Computed values

1. LuZnPO (No. 166): GW (G0W0@r2SCAN) calculated band gap 1.88 eV
2. CsSiPTe (No. 5): DD-r2SCANH with spin-orbit coupling calculated band gap 2.09 eV